crystal & system & functional & remark & segregation energy relative to the most stable site in bulk Rh (negative = favourable) [eV] \\
\hline
B diffusion along the coincidence interface of Rh(111) with β-Si$_{3}$N$_{4}$(0001) & matched at 25:3 surface cells, rotated by 30°, Si3N4 strained by 2% and 2% & RPBE & the same calculation in r2SCAN missed its lab check; an idealized interface & -0.80 \\